Calculated properties

Crystal, Symmetry, System, Method, "1D u_rms (Te, 298 K, PBEsol) [Å]"
Pb2TeSe, R-3m, element: Te, "PBEsol, harmonic", 0.108